{"compound": "Ga2PtTe7V2", "space_group": "P6_3/mmc", "method": "r²SCAN+D4", "density [g/cm³]": 6.67, "energy above competing phases [meV/atom]": 33}